Calculated properties

crystal	space group	case	functional	remark	result
Ca3Al2Ge4	C2/m	(110) surface, 11.5 Å film	BLYP	doubtful: it includes the strain energy of another functional's geometry	surface energy 0.56 J/m2
Ga₂SeTe₂	No. 9	substitutional P impurity at the Se site, 1 in 6	r2SCAN	-	lattice constant a 12.42 Å; lattice constant b 7.099 Å; lattice constant c 7.948 Å; mean distance from the doped site to its 2 nearest neighbours 2.315 Å; change in volume per atom -0.548 %
FeB4	Pnnm	(010) surface, 7.9 Å film	LDA	doubtful: it includes the strain energy of another functional's geometry	surface energy 4.21 J/m2
Ta₂S	-	two-dimensional (2D) nanosheet	vdW-DF3-opt2	doubtful: it includes the strain energy of another functional's geometry	formation energy -0.60 eV/atom
double perovskite Ca₂AlTaO₆(010) surface	-	10.8 Å film	HSE06	-	mean distance to the nearest neighbour 1.957 Å; distance between the film's outermost nuclei 10.16 Å; shortest distance between two atoms 1.756 Å
TaRhCo₂	No. 123	-	WC	-	density of states within about 0.4 eV of the Fermi level 0.979 states/eV per atom
Ba₂SrCa	No. 99	substitutional Mg impurity at the Ba site (next to 8 Ba, 4 Ca and 2 Sr), 1 in 16	r2SCAN	-	substitution energy 0.39 eV
Ir5Pt	Cmmm	-	PBEsol	-	bulk modulus 368 GPa
TaAs	I41md	Sb substituting for Ta, 1 in 18	optPBE-vdW	-	substitution energy 3.92 eV
Ag2CdSnTeS2Se	Cm	-	mBJ	-	median energy of the optical transitions 5.172 eV
V₅InC₂	No. 71	-	r2SCAN+D3(BJ)	-	density of states within about 0.4 eV of the Fermi level 0.570 states/eV per atom
BiBr	P-1	Ge substituting for Bi (site 3 of 4), 1 in 16	HSE06+D3(BJ)	doubtful: it includes the strain energy of another functional's geometry	substitution energy 1.21 eV
Ti₈FeCo₃In₄	No. 1	-	vdW-DF-C09	-	density of states within about 0.4 eV of the Fermi level 0.880 states/eV per atom
BaLaZn₂Si₂	No. 164	-	PBEsol	-	elastic constant C33 99.31 GPa; elastic constant C44 39.06 GPa; Poisson's ratio (Hill average) 0.216; longitudinal speed of sound in a polycrystal 4.783 km/s; transverse speed of sound in a polycrystal 2.877 km/s; elastic Debye temperature 329.8 K
LiMg₃Rh₄Zn₄	No. 8	-	PET-MAD-S 1.6 (machine-learned potential)	-	volume 14.2 Å³/atom
Hf₃Co₄Ge₂Si₂	No. 71	-	PET-OMat-S (machine-learned potential)	-	formation energy -0.73 eV/atom
HfAuAg(110) surface	No. 123	9.9 Å film	SOGGA	-	density of states within about 0.2 eV of the Fermi level 0.473 states/eV per atom
β-As2Te3	R-3m	Lu substituting for Te (3-fold site), 1 in 21	r2SCAN+rVV10	-	substitution energy -1.72 eV
LuScMn3FeC4	C2	-	SOGGA11	-	density of states within about 0.4 eV of the Fermi level 0.689 states/eV per atom; energy of mixing from LuScMn4C4 and LuScFe4C4 in the F222 structure -4.689 meV/atom
Pb₆SSe₃Te₂	No. 99	neutral Te on the Se site (site 1 of 3), 24-atom cell	r2SCAN	-	calculated widest gap near the Fermi level 0.657 eV; calculated gap between filled and empty levels 0.657 eV
SrTiSb₂	No. 166	-	PBEsol	-	bulk modulus 57 GPa
Cu2AgAl3	P4/mmm	-	r2SCAN	-	density of states within about 0.4 eV of the Fermi level 0.290 states/eV per atom
Au8In	C2/m	(100) surface, 12.9 Å film	HSE06	-	calculated band gap 0.00 eV
Cu2I3	Cc	-	r2SCAN	-	volume 31.0 Å³/atom
In₄GaAlSb₆	No. 25	substitutional P impurity at the Sb site (site 1 of 6), 1 in 12	r2SCAN	doubtful	substitution energy 0.10 eV
TaOCl2Br	C2/m	S substituting for Cl (2-fold site), 1 in 12	rVV10	-	net spin moment of the cell 1 μB; largest spin moment on one atom 0.668 μB
MnIr2Ni6	P-1	-	PBEsol	not the ground state	formation energy -0.02 eV/atom
Pt₄Al₃In₃	No. 8	-	PET-OMat-S (machine-learned potential)	-	formation energy -0.69 eV/atom
FeAsO₄ (iron(III) arsenate)	No. 2	neutral O monovacancy (site 2 of 4), 36-atom cell	r2SCAN	-	net spin moment of the cell 0.000 μB; largest spin moment on one atom 3.954 μB
Hf₃ZrS₅Te₃	No. 156	substitutional Bi impurity at the Te site (site 3 of 3), 1 in 12	vdW-DF-cx	-	density of states within about 0.4 eV of the Fermi level 0.257 states/eV per atom
Pt₉Pd₂Sb	No. 123	-	r2SCAN	-	density of states within about 0.4 eV of the Fermi level 1.135 states/eV per atom
BaPdAlSi₂(100) surface	No. 119	8.6 Å film	LDA	doubtful: it includes the strain energy of another functional's geometry	surface energy 1.18 J/m2